Simulation summary

We ran r2SCAN+rVV10//rev-vdW-DF2 on Mo((CH3)3CN)2(N(CH3)2)2 adsorbed on Si-terminated Mo3Si(110) (remark: the same calculation in rev-vdW-DF2 missed its lab check on binding energies) and found that its ΔG_ads (harmonic approximation, 200 °C, 10 Pa) is -1.56 eV, its ΔG_ads (harmonic approximation, 300 °C, 10 Pa) is -1.16 eV and its ΔG_ads (harmonic approximation, 400 °C, 10 Pa) is -0.76 eV.
We ran rev-vdW-DF2 on the CH3CH(CH3)NCHCH3–NiSi(010) adsorption system (nickel/silicon surface termination, Miller indices in the b < a < c setting) (remark: this method missed its lab check on binding energies) and found that its ΔG_ads (harmonic approximation, 200 °C, 10 Pa) is -0.71 eV, its ΔG_ads (harmonic approximation, 300 °C, 10 Pa) is -0.41 eV and its ΔG_ads (harmonic approximation, 400 °C, 10 Pa) is -0.11 eV.
We ran optB88-vdW//rev-vdW-DF2 on H2O adsorbed on Al-terminated Ni2Al3(10-11) (remark: the same calculation in rev-vdW-DF2 missed its lab check on binding energies) and found that its ΔG_ads (harmonic approximation, 200 °C, 10 Pa) is 0.34 eV, its ΔG_ads (harmonic approximation, 300 °C, 10 Pa) is 0.56 eV and its ΔG_ads (harmonic approximation, 400 °C, 10 Pa) is 0.77 eV.
When Al(CH3CH(CH2)CH3)Cl2 on the Al/Ru-terminated RuAl(110) surface is calculated with optB88-vdW//rev-vdW-DF2 (remark: the same calculation in rev-vdW-DF2 missed its lab check on binding energies), the ΔG_ads (harmonic approximation, 200 °C, 10 Pa) is -1.16 eV, the ΔG_ads (harmonic approximation, 300 °C, 10 Pa) is -0.87 eV and the ΔG_ads (harmonic approximation, 400 °C, 10 Pa) is -0.58 eV.
When HCN on Rh(100) is calculated with optB88-vdW//rev-vdW-DF2 (remark: the same calculation in rev-vdW-DF2 missed its lab check on binding energies), the ΔG_ads (harmonic approximation, 200 °C, 10 Pa) is -0.84 eV, the ΔG_ads (harmonic approximation, 300 °C, 10 Pa) is -0.58 eV and the ΔG_ads (harmonic approximation, 400 °C, 10 Pa) is -0.32 eV.
We ran rev-vdW-DF2 on Al(C2H5)2(acac) adsorbed on Al/Cu-terminated θ-CuAl2(101) (acac: acetylacetonate) (remark: this method missed its lab check on binding energies) and found that its ΔG_ads (harmonic approximation, 200 °C, 10 Pa) is 0.35 eV, its ΔG_ads (harmonic approximation, 300 °C, 10 Pa) is 0.68 eV and its ΔG_ads (harmonic approximation, 400 °C, 10 Pa) is 1.01 eV.
We ran optB88-vdW//rev-vdW-DF2 on CH3CHCHC(CH3)O adspecies on the Al termination of NiAl(100) (remark: the same calculation in rev-vdW-DF2 missed its lab check on binding energies) and found that its ΔG_ads (harmonic approximation, 200 °C, 10 Pa) is -1.98 eV, its ΔG_ads (harmonic approximation, 300 °C, 10 Pa) is -1.68 eV and its ΔG_ads (harmonic approximation, 400 °C, 10 Pa) is -1.38 eV.
We ran optB88-vdW//rev-vdW-DF2 on the Si-terminated HfSi(210) slab with HF adsorbed (bulk axes b < c < a) (remark: the same calculation in rev-vdW-DF2 missed its lab check on binding energies) and found that its ΔG_ads (harmonic approximation, 200 °C, 10 Pa) is 0.37 eV, its ΔG_ads (harmonic approximation, 300 °C, 10 Pa) is 0.58 eV and its ΔG_ads (harmonic approximation, 400 °C, 10 Pa) is 0.79 eV.
We ran RPBE//rev-vdW-DF2 on SiCl3I(ads) on the mixed Mo–Si termination of tetragonal MoSi2(110) (remark: the same calculation in rev-vdW-DF2 missed its lab check on binding energies) and found that its ΔG_ads (harmonic approximation, 200 °C, 10 Pa) is 0.52 eV, its ΔG_ads (harmonic approximation, 300 °C, 10 Pa) is 0.77 eV and its ΔG_ads (harmonic approximation, 400 °C, 10 Pa) is 1.02 eV.
When W((CH3)3CN)2(N(CH3)2)2 adsorbed on Si-terminated tetragonal WSi2(112) is calculated with optB88-vdW//rev-vdW-DF2 (remark: the same calculation in rev-vdW-DF2 missed its lab check on binding energies), the ΔG_ads (harmonic approximation, 200 °C, 10 Pa) is -1.30 eV, the ΔG_ads (harmonic approximation, 300 °C, 10 Pa) is -0.91 eV and the ΔG_ads (harmonic approximation, 400 °C, 10 Pa) is -0.52 eV.
When CH3NH2 adsorbed on Al/Cu-terminated η2-CuAl(001) (axes b < c < a) is calculated with rev-vdW-DF2 (remark: this method missed its lab check on binding energies), the ΔG_ads (harmonic approximation, 200 °C, 10 Pa) is -0.10 eV, the ΔG_ads (harmonic approximation, 300 °C, 10 Pa) is 0.14 eV and the ΔG_ads (harmonic approximation, 400 °C, 10 Pa) is 0.38 eV.